Computed values

KMnCl3 (P-1) | r2SCAN+rVV10 | calculated max. energy gap near E_F: 3.958 eV | calculated E_LUMO − E_HOMO: 3.958 eV
Ta₂Ru(110) (P4/mmm), 6.7 Å thick layer | DFT-HSE06 | calculated bandgap: 0.00 eV
Ir₃Ga₂Al(110) (P4/mmm), 8.5 Å thick layer | MS1 (remark: doubtful) | density of states within about 0.2 eV of the Fermi energy: 0.444 states/eV per atom
YScGa6Al4N12 (C2) | DFT-PBEsol (remark: doubtful: it relaxed to a cell whose proportions differ from the given one's by over 8%) | average electron effective mass: 0.26 m₀